First-principles data

Ta2Pt3S2Se8 (space group P-1), Bi substituting for Ta, 1 in 4 by HSE06+D3(BJ) -> substitution energy 2.68 eV
Al8Mo3 (space group C2/m), W replacing Mo (11-fold site), 1 in 9 by SevenNet-0 (machine-learned potential) (remark: doubtful: it relaxed to a cell whose proportions differ from the given one's by over 8%) -> substitution energy 0.49 eV